Simulation summary

Calculations on Y3Au2Ge4 (space group C2/m) with r²SCAN yield an unscreened Drude plasma frequency ħω_p of 3.18 eV, a smallest principal value of unscreened ħω_p of 2.72 eV, an energy of the lowest plasmon mode of 14.66 eV, an opaque-surface solar absorptance α_sol of 48 %, a light transmittance τv of a 10 nm layer of 27 % and a spectral width of the indefinite-permittivity range of 0.00 eV.
With r²SCAN, we obtain for ordered Zr0.5Ti0.5Rh2Zn (space group P4/mmm, no. 123) an unscreened Drude plasma frequency ħω_p of 2.70 eV, a smallest principal value of unscreened ħω_p of 2.54 eV, an energy of the lowest plasmon mode of 14.56 eV, a −ε′/ε″ (633 nm) of 0.04, an opaque-surface solar absorptance α_sol of 44 % and a light transmittance τv of a 10 nm layer of 34 %.
Calculations on La4GaBiN (space group Cmcm, no. 63) with r2SCAN+rVV10 yield an unscreened Drude plasma frequency ħω_p of 2.00 eV, a smallest principal value of unscreened ħω_p of 1.78 eV, an energy of the lowest plasmon mode of 11.63 eV, an opaque-surface solar absorptance α_sol of 54 %, a light transmittance τv of a 10 nm layer of 35 % and a spectral width of the indefinite-permittivity range of 0.00 eV.
With r2SCAN+rVV10, we obtain for YSnOSe2 (space group P4/nmm, no. 129) an unscreened Drude plasma frequency ħω_p of 4.17 eV, a smallest principal value of unscreened ħω_p of 0.21 eV, an energy of the lowest plasmon mode of 1.70 eV, an interband transition threshold of 1.49 eV, a transparency bandwidth above the plasmon resonance of 0.00 eV and an opaque-surface solar absorptance α_sol of 60 %.
With r²SCAN, we obtain for BaZn2 (space group C2/m, no. 12) an unscreened Drude plasma frequency ħω_p of 2.65 eV, a smallest principal value of unscreened ħω_p of 2.09 eV, an energy of the lowest plasmon mode of 9.08 eV, a −ε′/ε″ (633 nm) of 0.42, an opaque-surface solar absorptance α_sol of 42 % and a light transmittance τv of a 10 nm layer of 36 %.
With r²SCAN, we obtain for EuCuP (space group P6_3/mmc, no. 194) an unscreened Drude plasma frequency ħω_p of 1.81 eV, a smallest principal value of unscreened ħω_p of 1.20 eV, an energy of the lowest plasmon mode of 14.69 eV, an opaque-surface solar absorptance α_sol of 64 %, a light transmittance τv of a 10 nm layer of 34 % and a spectral width of the indefinite-permittivity range of 0.00 eV.
With r²SCAN, we obtain for ScHfAs2 (space group I4_1/amd, no. 141) an unscreened Drude plasma frequency ħω_p of 4.92 eV, a smallest principal value of unscreened ħω_p of 4.31 eV, an energy of the lowest plasmon mode of 18.59 eV, an opaque-surface solar absorptance α_sol of 53 %, a light transmittance τv of a 10 nm layer of 41 % and a spectral width of the indefinite-permittivity range of 0.00 eV.
With r²SCAN, we obtain for Y2Ni3Ge2 (space group C2/m, no. 12) an unscreened Drude plasma frequency ħω_p of 3.52 eV, a smallest principal value of unscreened ħω_p of 2.30 eV, an energy of the lowest plasmon mode of 15.92 eV, an opaque-surface solar absorptance α_sol of 45 %, a light transmittance τv of a 10 nm layer of 28 % and a spectral width of the indefinite-permittivity range of 0.00 eV.